Calculated properties

| Crystal | Symmetry | Case | Functional | Remark | Interatomic distance of the most elongated In-As neighbor pair at 22.5% strain in tension [Å] | Interatomic distance of the most elongated In-As neighbor pair at 25% strain in tension [Å] | Interatomic distance of the most elongated In-As neighbor pair at 27.5% strain in tension [Å] | Interatomic distance of the most elongated In-As neighbor pair at 30% strain in tension [Å] | Interatomic distance of the most elongated In-As neighbor pair at 32.5% strain in tension [Å] | Interatomic distance of the most elongated In-As neighbor pair at 35% strain in tension [Å] |
|---|---|---|---|---|---|---|---|---|---|---|
| InAs | F-43m | under a constant hydrostatic pressure of 4 GPa, in tension along [100], other stresses relaxed, stress and strain counted from the hydrostatic state | r2SCAN | past the first instability in r2SCAN | 2.695 | 2.712 | 2.727 | 2.740 | 2.753 | 2.760 |